Compound  Symmetry  Method  Volume [Å³ per atom]
B4Hf3Hg  Pmmm  r2SCAN  13
cubic perovskite CaCsI3  -  r2SCAN+rVV10  46
FeLi2O3  C2/m  r2SCAN+U  8
Au2Cl3Cs4Rb  P2/m  r2SCAN+rVV10  34